First-principles data

Compound; Case; Functional; Remark; Core-level Si 2p binding-energy shift (relative to the mean line inside the Si without the defect) [eV]; Initial-state part of the Si 2p shift (relative to the mean line inside the Si without the defect) [eV]; Final-state (screening) part of the Si 2p shift (relative to the mean line inside the Si without the defect) [eV]
SiO2/Si(001); "Si atom (bonded to 3 Si at 2.31 to 2.34 Å and 1 In at 2.52 Å; bonded to the added In; 5.2 Å into the Si from the interface) at In on Si's site with added H (charge 0; 3.2 Å into the Si from the interface) in a stack"; PBEsol ΔSCF on HSE06 geometries; "atoms' shifts narrowly missed their lab check; one small model of the interface; the frozen core made Si's shifts 12% too large in test molecules"; -0.36; -0.32; -0.04